Calculations on a (001)-cut slab of Sr3Au2Ge2 (ca. 14 Å thick, in the ordered crystal's own setting, outermost Sr sites occupied by Ba) with PBEsol yield an average nearest-neighbour interatomic distance of 2.832 angstrom, a separation of the outermost nuclei along the surface normal of 13.05 angstrom and a distance from a substituent to the closest unsubstituted atom of the slab of 3.259 angstrom.
With PBEsol, we obtain for the (11-20) surface of CoPdNi2 in P-6m2 (6.4 Å film) an average nearest-neighbour interatomic distance of 2.399 angstrom, a vertical distance between the film's topmost and bottommost nuclei of 5.482 angstrom and a shortest interatomic distance d_min of 2.320 angstrom.
Calculations on a (0 1 0)-oriented surface of GaTaO4 in Pna21, orthorhombic (9.3 Å thin film) with r²SCAN yield an average nearest-neighbour interatomic distance of 1.895 angstrom, a vertical distance between the film's topmost and bottommost nuclei of 9.100 angstrom and a shortest interatomic distance d_min of 1.811 angstrom.
Calculations on a (1 0 1)-oriented surface of Hf4AlP in P4/mcc, tetragonal (8.2 Å thin film) with r²SCAN yield an average nearest-neighbour interatomic distance of 2.662 angstrom, a vertical distance between the film's topmost and bottommost nuclei of 6.747 angstrom and a shortest interatomic distance d_min of 2.576 angstrom.